WC gives Au6LiAg (space group Cmmm) a density of states within about 0.4 eV of the Fermi energy of 0.277 states/eV per atom. PBEsol gives TiW2N3 (space group P6_3mc) (at the lattice parameters of TiNb2N3) a density of states within about 0.4 eV of the Fermi energy of 0.505 states/eV per atom. HISS gives ZrTiGe (space group I4/mmm) a density of states within about 0.4 eV of the Fermi energy of 0.671 states/eV per atom. PBEsol predicts that Fe2Pt2Al (space group C2/m) has a density of states within about 0.4 eV of the Fermi energy of 0.770 states/eV per atom, a spin polarisation near the Fermi level of -43.30 % and a largest atomic spin magnetic moment of 2.646 Bohr magnetons. optPBE-vdW predicts that Mo2RuIr5Al4 (space group I4/mmm) has a density of states within about 0.4 eV of the Fermi energy of 0.346 states/eV per atom. r²SCAN+rVV10 predicts that AuZnAl4 (space group I4_1/amd) has a density of states within about 0.4 eV of the Fermi energy of 0.209 states/eV per atom. BEEF-vdW predicts that D022 NbAl3 has a density of states within about 0.4 eV of the Fermi energy of 0.182 states/eV per atom. r2SCAN predicts that Hf3ZrSb2 (space group C2/m) has a density of states within about 0.4 eV of the Fermi energy of 0.584 states/eV per atom and a ΔH_mix relative to Zr2Sb (I4/mmm) and Hf2Sb (I4/mmm) of 15.10 meV/atom.